Calculated properties

At the PBEsol+SOC level, the PtU(11-20) surface [R-3m] (7.1 Å thick film) shows a specific surface energy of 1.9 J/m^2.
According to DFT-r2SCAN, Ti3Ta2NbRu6 [P-3m1] has an electronic density of states near the Fermi level (within about 0.4 eV) of 1.040 states/eV per atom.
According to DFT-r2SCAN, Ba3HfFe2O9 [P-3m1] has a lattice parameter a of 5.672 Å and a unit cell dimension c of 6.951 Å.
At the DFT-r2SCAN level, the (10-10) surface of Rb2KRhCl6 [P-3m1] (12.1 Å film) shows a specific surface energy of 0.1 J/m^2.
At the DFT-r2SCAN level, the Ba₇CaSr₄(10-10) surface [P-3m1] (11.7 Å thick film) shows a WF of 2.4 eV.
According to DFT (LDA), the In₄Pd(1 0 1) surface [P4/nbm] (4.3 Å thick film) has an electronic density of states near the Fermi level (within about 0.2 eV) of 0.444 states/eV per atom.
At the LAK level, a Mg-for-Al substitution (Mg_{Al}) in AlPt₃ [I4/mcm] (dopant: Mg, 25%) shows an electronic density of states near the Fermi level (within about 0.4 eV) of 0.609 states/eV per atom.
According to vdW-DF2, a neutral Mg vacancy defect (Vac_{Mg}) (site 3 of 3) in Mg₇Zn [P3m1] (magnesium-rich, 72 atoms/cell) (remark: doubtful: it includes the strain energy of another functional's geometry) has an E_form of 0.5 eV.
At the PET-OMat-S (machine-learned potential) level, an Ag-for-Cd substitution (Ag_{Cd}) in AsCd₂Sb₃Sn₂ [C2] (1 in every 8 substituted) shows an energy of substitution of 0.6 eV.
According to DFT-HSE06, AsBi₂La₆Te₃ [P-1] has an electronic density of states near the Fermi level (within about 0.4 eV) of 0.352 states/eV per atom.
At the DFT-HSE06 level, the Ag₃InZn₃(0001) surface [P6₃/m] (9.3 Å thick film) (remark: doubtful: it includes the strain energy of another functional's geometry) shows a specific surface energy of 0.7 J/m^2.
At the r2SCAN+rVV10 level, a S-for-O substitution (S_{O}) (site 2 of 3) in CdMg₂O₆Sn₃ [P1] (1 in every 12 substituted) shows a calculated widest DOS gap near the Fermi level E_F of 1.835 eV and a calculated gap between the highest occupied and lowest unoccupied levels of 1.835 eV.
According to DFT-PBEsol, Hg substituting for Ag (site 3 of 4) in Ag2F5 [P-1] (1 in 8) has an electronic density of states near the Fermi level (within about 0.4 eV) of 0.258 states/eV per atom.
At the HSE06+D3 level, an isolated sheet of STeW [Pmma] (3-layer stack) shows a calculated minimum direct energy gap of 1.616 eV.
At the DFT-HSE06 level, the barium metatantalate(0 1 0) surface [C2/m] (7.8 Å thick film) shows an EA of 1.9 eV.
At the DFT-r2SCAN level, the La₃N₂S(11-20) surface [P-3m1] (7.6 Å thick film) shows a specific surface energy of 1.1 J/m^2.
According to MACE-MPA-0 (machine-learned potential), Ca substituting for Mg in MgLa2Pd3As4 [P-4m2] (1 in 4) has an energy of substitution of -0.4 eV.
At the DFT-HSE06 level, manganese aluminum [Pm-3m] shows an electronic density of states near the Fermi level (within about 0.4 eV) of 0.328 states/eV per atom, a spin polarization P close to the Fermi level of -56.40 % and a largest local spin magnetic moment μ_spin of 3.900 μ_B. In the lab, MnAl (τ, P4/mmm) shows an ordered moment of 1.94 μB (for Mn).
According to DFT-HSE06, the Al₃Ru₂Zn(1 0 1) surface [P4/mmm] (11.7 Å thick film) (remark: doubtful: it includes the strain energy of another functional's geometry) has a specific surface energy of 2.4 J/m^2.
According to PBE0, Hg₄MgS₂Se₂Te [C2] (remark: doubtful: it includes the strain energy of another functional's geometry) has an enthalpy of mixing ΔH_mix from the I-4m2 end members MgHg₄S₄Te and MgHg₄Se₄Te of -7.821 meV/atom.
At the DFT-r2SCAN level, neutral Sn on the Cu site (Sn_{Cu}) in CuPd₂Sn [P4/mmm] (periodic cell with 32 atoms) shows an electronic density of states near the Fermi level (within about 0.4 eV) of 0.427 states/eV per atom.
At the DFT-r2SCAN level, the CdTe₄Zn₃(0 1 0) surface [Cm] (6.5 Å thick film) shows a calculated minimum direct energy gap of 2.153 eV.
At the DFT (LDA) level, a neutral Pd vacancy defect (Vac_{Pd}) (8-fold site) in Al₄MgPd₃Y₂ [P-4m2] (periodic cell with 40 atoms) shows an electronic density of states near the Fermi level (within about 0.4 eV) of 0.596 states/eV per atom.
At the PET-OMat-S (machine-learned potential) level, Au₆RhZr₂ [C2/m] shows a formation energy from the elements of -0.5 eV atom⁻¹.